First-principles data

compound; space group; case; method; result; experiment
AgInS2; P-4m2; temperature: 600, bands: hse06, carriers: holes, doping: 19; perturbation theory (r2SCAN); electronic permittivity, as AMSET was given it 6.7; -
BeGaBO4; R-3; -; HSE06; calculated least direct gap 6.28 eV; -
ScNi; Pm-3m; -; r²SCAN; magnetic moment 0.00 μB per atom; -
CsBa3; Fm-3m; -; r2SCAN+rVV10; formation energy 0.14 eV per atom; -
PbSnO2; P4mm; -; r2SCAN with the gap of HSE06, with independent particles; "film's extinction coefficient k at 248 nm 1.75; film's refractive index n at 248 nm 2.56"; -
Mg3W3Si4O10S6F2; P1; -; DD-r2SCANH with spin-orbit coupling; calculated band gap 2.64 eV; -
ScZr3N3; Cm; -; PBEsol; "density 6.40 g/cm³; energy above competing phases 14 meV/atom; states at Fermi level 0.29 per eV per atom"; -
W2B3; R-3m; -; r2SCAN+rVV10; formation energy -0.29 eV per atom; -
Lu2NiP2; P63/mmc; -; r²SCAN; formation energy -1.48 eV per atom; -
Zn2GaAl3; P-3m1; -; r²SCAN; bulk modulus 85 GPa; -
ZrTeSe2; P21/c; -; HSE06 with spin-orbit coupling where it matters, averaged at 300 K, over all directions; mean hole mass in HSE06 0.85 mₑ; -
Nb5C4N; R3m; -; linear response in r2SCAN; electron-phonon coupling λ 1.13; -
aluminum titanate; C2/c; -; HSE06; calculated band gap 4.15 eV; -
CuZn2Au3Si2Te8; P-4; (001)-oriented surface; r²SCAN; surface energy 0.33 J/m²; -
Cs4Hg3ZnIn2Al2Te12; C2; -; r²SCAN; volume 39.7 Å³ per atom; -
lead zirconate; Imma; -; r²SCAN; bulk modulus 162 GPa; PbZrO3 (orthorhombic (I), Pbam): bulk modulus 154 GPa (K0' fixed at 4, Birch-Murnaghan fit, X-ray diffraction)